{"compound": "AlPt6Mg", "space_group": "P4/mmm", "system": "neutral vacant platinum site (Va_Pt) (next to 4 Mg and 8 Pt), 32-atom simulation cell", "method": "r²SCAN", "mean outward shift of the defect site's first shell of neighbours [Å]": -0.037, "largest shift of a host atom [Å]": 0.104}
{"compound": "HfPt3Se5Te3", "space_group": "P3m1", "system": "neutral Pt vacancy (site 3 of 3), 36-atom cell", "method": "r2SCAN+D3(BJ)", "mean outward shift of the defect site's first shell of neighbours [Å]": 0.046, "largest shift of a host atom [Å]": 0.196}